r2SCAN gives Ga4 S1 Se7 (P1) an average volume per atom of 25.9 Å3/atom.